the aqueous cleavage of the Si-O bond of SiF3-OSi(CH3)3 (a cluster model of a silylated oxide or low-k film) by F⁻ (3 additional explicit water molecules, 1 M etchant, associative mechanism) was studied in LC-ωPBE-D3(BJ)/SMD//B3LYP-D4 (remark: this method missed its lab check), where its relative Gibbs energy of intermediate 1 (adduct, 25 °C, separated reactants = 0) equals -8.7 kJ/mol, its ΔG<sub>TS2</sub> relative to the free reactants (Si-O bond forming, T = 25 °C) equals 10.2 kJ/mol, its relative Gibbs energy of the adduct INT2 (25 °C, separated reactants as zero) equals 2.8 kJ/mol, its Gibbs free energy of TS3 (3 H transfers) relative to the separated reactants at 25 °C equals 35.1 kJ/mol, its Int3 adduct free energy vs. free reactants (25 °C) equals 10.3 kJ/mol and its ΔG<sub>TS4</sub> relative to the sum of the isolated reactants (Si-O scission, T = 25 °C) equals 20.0 kJ/mol.

Within LC-ωPBE-D3(BJ)/SMD//B3LYP-D4, aqueous Si-Sn scission with F⁻ as the etching species (SiF<sub>3</sub>-SnH<sub>3</sub> cluster for SiGeSn) (3 additional explicit water molecules, 1 M etchant, associative mechanism) (remark: this method missed its lab check) is found to have a relative Gibbs energy of intermediate 1 (adduct, 25 °C, separated reactants = 0) of -14.9 kJ/mol, a ΔG<sub>TS2</sub> relative to the free reactants (Si-O bond forming, T = 25 °C) of 3.6 kJ/mol, a relative Gibbs energy of the adduct INT2 (25 °C, separated reactants as zero) of -9.2 kJ/mol, a Gibbs free energy change from the isolated reactants to transition state 3 (silicon–tin bond scission) at 25 °C of 16.8 kJ/mol, a G<sub>rel</sub> of intermediate 3 (bond cleaved, new substituent on the central atom, 25 °C, zero at isolated reactants) of 2.9 kJ/mol and a relative Gibbs energy of TS4 (2 H transfers, 25 °C, separated reactants taken as zero) of 1.6 kJ/mol.

Within LC-ωPBE-D3(BJ)/SMD//B3LYP-D4, acid attack by aqueous H<sub>3</sub>O⁺ on the silicon nitride model cluster Si(NH<sub>2</sub>)<sub>2</sub>(OH)-NH<sub>2</sub> with hydrolysis of its Si–N bond (3 additional explicit water molecules, 1 M etchant, associative mechanism) (remark: this method missed its lab check; a structure keeps a stray imaginary mode) is found to have a relative Gibbs energy of intermediate 1 (adduct, 25 °C, separated reactants = 0) of -27.0 kJ/mol.

Within PBE0-D3(BJ)/SMD//B3LYP-D4, In–N bond oxidation in In(OH)<sub>2</sub>(H<sub>2</sub>O)-NH<sub>2</sub> (InN cluster model) by aqueous Br<sub>2</sub> (stepwise oxidation mechanism, 3 additional explicit waters, etchant concentration 1 mol/L) (remark: this method missed its lab check; includes the metal's uptake of water; the metal may hold too few waters) is found to have a Gibbs energy of the first intermediate relative to the separated reactants (with the bond whole and no new group other than water on the metal, 25 °C) of -8.7 kJ/mol, a Gibbs energy of the second intermediate relative to the separated reactants (with the bond whole and no new group other than water on the metal after the oxidant has split, 25 °C) of -17.4 kJ/mol, a free energy of the In–Br bond-forming transition state TS3 relative to the isolated reactants at 25 °C of 2.3 kJ/mol, a Gibbs energy of the third intermediate relative to the separated reactants (with the bond whole and a new group other than water on the metal after the oxidant has split, 25 °C) of -40.8 kJ/mol, a ΔG<sub>TS4</sub> relative to the sum of the isolated reactants (In-N scission, T = 25 °C) of -15.3 kJ/mol and a Gibbs energy ΔG of the post-reactive complex relative to the reactants at infinite separation (25 °C) of -68.8 kJ/mol.

the aqueous cleavage of the Si-O bond of SiF3-OSiF3 (a cluster model of SiO2) by F⁻ (3 further explicit waters, etchant at 1 mol/L, associative path) was studied in LC-ωPBE-D3(BJ)/SMD//B3LYP-D4 (remark: this method missed its lab check), where its relative Gibbs energy of intermediate 1 (adduct, 25 °C, separated reactants = 0) equals -42.7 kJ/mol, its ΔG<sub>TS2</sub> relative to the free reactants (Si-O bond forming, T = 25 °C) equals -30.0 kJ/mol, its relative Gibbs energy of the adduct INT2 (25 °C, separated reactants as zero) equals -57.1 kJ/mol, its Gibbs free energy of the third transition state (Si–O cleavage with 3 H transfers) relative to the separated reactants at 25 °C equals -16.7 kJ/mol and its Gibbs energy ΔG of the post-reactive complex relative to the reactants at infinite separation (25 °C) equals -42.4 kJ/mol.